Computed values

compound & case & theory & remark & net Rh growth per cycle (400 °C) [atoms/nm²] \\
\hline
thermal ALD of Rh on Rh(211) using CpRh(butadiene) followed by HCOOH & doses: 10 Pa for 2 s then 100 Pa for 10 s, with 5 s purges & a mean-field microkinetic model on rev-vdW-DF2 (worse than guessing on published processes) & this model missed its lab check; every site acts as a step edge in the model; the precursor already loosens a ligand as it lands; the model has no sink for the precursor's carbon, so any that stays limits growth; self-limited growth & 2.1 \\